Calculated properties

| formula | space group | theory | remark | mixing energy relative to Sb$_2$Te$_3$ and Sb$_2$Se$_3$ in the R$\bar{3}$m structure [meV atom⁻¹] |
|---|---|---|---|---|
| Sb$_2$TeSe$_2$ | #12 | DFT-LDA | doubtful: it includes the strain energy of another functional's geometry | -7.702 |